Computed values

## clean Ru(0001), RuO4 adsorbed on a full inhibitor layer of C6H6 (bound by C6H6 → C6H6*; 2.5 per nm²), less one molecule per cell,, 1.57 nm² supercell
r2SCAN+rVV10 results
shortest distance from the molecule's O to the surface's Ru: 1.96 Å
height of the precursor's Ru above the undisturbed layer's top heavy atom: 0.6 Å
net Bader charge of the adsorbed molecule: -1.57 e